r2SCAN gives the C7Mo4Ti3 (10-11) surface (space group R-3m) a surface formation energy of 2.98 J/m^2. r2SCAN gives Mg2SSe (space group R3m) an average volume per atom of 24.4 Å³ per atom.